Task: estimate the DFT (r2SCAN) result for SnO₂ (Cc, No. 9).
Answer: mean distance from the Sn site to its 4 nearest neighbours 1.944 Å